compound & symmetry & method & isotropic Poisson ratio (VRH) & longitudinal wave speed c$_{L}$ in a polycrystal [km s⁻¹] & aggregate shear-wave velocity V$_{S}$ [km s⁻¹] & θ$_{D}$^el [K] \\
\hline
rock-salt RbH & Fm$\bar{3}$m, no. 225 & DFT-PBE & 0.201 & 2.972 & 1.818 & 197.6 \\